Simulation summary

At the PET-OMat-S (machine-learned potential) level, CdHg2ZnTe4 (Amm2) shows a GH of 14.70 GPa, a modulus of elasticity (Hill average) of 38.68 GPa, a highest Γ-point phonon frequency of the simulation cell of 150.3 cm-1, an excess enthalpy over a mechanical mixture of Amm2 Cd3ZnTe4 and Amm2 Hg3ZnTe4 of 2.076 meV atom⁻¹, a ν (Hill average) of 0.316 and a polycrystalline longitudinal sound velocity of 2.902 km/s.
At the PET-OMat-S (machine-learned potential) level, Mg2Zn3 (R-3m) shows a GH of 18.14 GPa, a modulus of elasticity (Hill average) of 48.31 GPa, a single-crystal elastic constant C11 of 66.05 GPa, a single-crystal elastic constant C12 of 40.44 GPa, a single-crystal elastic constant C13 of 30.13 GPa and a single-crystal elastic constant C33 of 99.59 GPa.